First-principles data

| crystal | system | theory | remark | result |
|---|---|---|---|---|
| tungsten-oxygen glass (25 at.% W and 75 at.% O) | point defect Co_W, mean over sites, Fermi level at the valence band's top, against fcc Co and bcc W | r2SCAN | the same calculation in HSE06 failed its lab check; a learned potential made the glass | formation energy of the defect with charge 0 7.44 eV; formation energy of the defect with charge -1 8.69 eV; formation energy of the defect with charge -2 9.70 eV; formation energy of the defect with charge -3 11.27 eV; formation energy of the defect with charge -4 13.61 eV |
| scandium-oxygen glass (40 at.% Sc and 60 at.% O) | point defect Ga_Sc, mean over sites, Fermi level at the valence band's top, against α-Ga and hcp Sc | r2SCAN | the same calculation in HSE06 failed its lab check; a learned potential made the glass | formation energy of the defect with charge +1 4.33 eV; formation energy of the defect with charge 0 4.46 eV; formation energy of the defect with charge -1 8.63 eV; formation energy of the defect with charge -2 11.99 eV |